First-principles data

Q: What does MS-PBEl give for a (101̄0) surface slab of SrMgGa₄ (around 12 Å in thickness, indices relative to the ordered structure's axes, outermost Ga exchanged for Pb) (remark: doubtful)?
A: The density of states N(E) averaged over approximately EF ± 0.2 eV is 0.407 states/eV per atom.

Task: estimate the r2SCAN+D3(BJ) result for a freestanding sheet of monoclinic ordered W₀.₇₅Mo₀.₂₅S₂ (Pm) (2-layer).
Answer: effective mass of electrons 0.36 m_0

Task: estimate the MS0 result for monoclinic CsVCl₆ (C2/m).
Answer: theoretical smallest direct gap 1.379 eV

Task: estimate the N12 result for a C substitutional on P (site 3 of 3) in monoclinic ordered In₀.₂Al₀.₈P₀.₆Sb₀.₄ (Cm) (1 in every 9 substituted).
Answer: substitution energy E_sub 2.16 eV

Q: What does PBEsol0 give for monoclinic molybdenum oxytrichloride (P2₁/c)?
A: The theoretical max. energy gap near EF is 3.232 eV, the theoretical energy gap between occupied and unoccupied states is 3.232 eV and the maximum site-projected spin moment is 0.464 μ_B.

Q: What does PBEsol+DMFT give for a neutral Ti-site vacancy in tetragonal TiMoN (P4/nmm) (24-atom simulation cell)?
A: The largest screened d-shell local moment in the paramagnetic phase is 0.126 μ_B and the largest instantaneous d-electron local moment is 1.745 μ_B.

Q: What does HSE06 give for a Sb substitutional on Se in monoclinic ordered Ga₁.₅Al₀.₅Se₀.₅Te₂.₅ (Cm) (1 in every 5 substituted)?
A: The theoretical max. energy gap near EF is 1.044 eV, the theoretical energy gap between occupied and unoccupied states is 1.044 eV, the net magnetic moment of the simulation cell (spin only) is 1 μ_B and the maximum site-projected spin moment is 0.521 μ_B.

Q: What does r²SCAN give for the tetragonal Rh₅Pd (110) surface (P4/mmm) (7.6 Å thick film)?
A: The density of states N(E) averaged over approximately EF ± 0.2 eV is 1.805 states/eV per atom.

Task: estimate the HSE06 result for the rhombohedral NaAcPo₂ (112̄0) surface (R3̄m) (12.0 Å thick film).
Answer: VBM depth below vacuum 4.49 eV

Task: estimate the PBEsol result for the cubic MnGa₁₂ (001) surface (Im3̄) (11.2 Å thick film).
Answer: mean nearest-neighbour distance 2.646 Å, slab thickness d between the centres of the outermost atoms 10.13 Å and shortest interatomic contact 2.596 Å

Q: What does HISS give for the (100) surface of Ti4NO (I41md) (10.4 Å film)?
A: The density of states N(E) averaged over approximately EF ± 0.2 eV is 0.490 states/eV per atom.

Task: estimate the r2SCAN+D3(BJ) result for a sheet of SnTeS4 (Pmn21) (2 layers).
Answer: VBM depth below vacuum 6.07 eV